Computed values

Within r2SCAN+rVV10, NaBiTeS (space group P4/nmm) is found to have an E_f of -0.61 eV per atom. Within r2SCAN+U, sapphire (Al2O3) is found to have an E_f of -3.40 eV per atom. Experimentally, Al2O3 (R-3c) has a formation enthalpy of -400.4 kcal/mol (α, 298.16 K). KHgAs (potassium mercury arsenide) (space group P6_3/mmc) was studied in r2SCAN+rVV10, where its E_f equals -0.45 eV per atom. Within r2SCAN, BiTi8O7 (bismuth titanium oxide) (space group Cmmm) is found to have an E_f of -2.46 eV per atom. SrNiO2 (space group C2/c) was studied in r2SCAN, where its E_f equals -2.09 eV per atom. ScVO4 (space group P-1) was studied in r2SCAN, where its E_f equals -3.12 eV per atom. BaGdO2F (space group Imma) was studied in r2SCAN, where its E_f equals -3.59 eV per atom. KCaBiF6 (space group Cmcm) was studied in r2SCAN, where its E_f equals -3.24 eV per atom.